transition-state theory on ωB97M-V//r²SCAN+rVV10 run on amorphous SiO₂ surface with an OH density of 4.1 nm⁻², reaction Ru(tmm)(CO)3 → Ru(tmm)(CO)2* + CO (Ru(tmm)(CO)3 = tricarbonyl(trimethylenemethane)ruthenium) at a full inhibitor layer of (tert-butyl)(dimethylamino)dimethylsilane (bound by SiMe2(tBu)(NMe2) + H* → SiC6H15* + C2H7N; 2.1 per nm²), A = 1.45 nm², P = 10 Pa (remark: not checked against measurements; from a constrained structure, not a true saddle; one patch of a glass that a learned potential made; the slab has a lower form; with estimated vibrations) finished: log10 of net reaction events per site per second at 150 °C, disregarding competing reactions = -16.1, log10 of net reaction events per site per second at 250 °C, disregarding competing reactions = -13.4, log10 of net reaction events per site per second at 350 °C, disregarding competing reactions = -11.5